DFT results

monoclinic Al2InN5Sc2 (C2/m, #12) was studied in HSE06 (remark: doubtful: it includes the strain energy of another functional's geometry), where its E − E(Imm2 order, 37% unlike pairs) equals -0.758 meV per atom.